Computed values

Compound; Space group; Method; Density [g/cm³]; Energy above competing phases [meV/atom]; Cohesive energy [eV/atom]
orthorhombic AgPS; Pnma, orthorhombic; r2SCAN; 4.55; 35; 3.23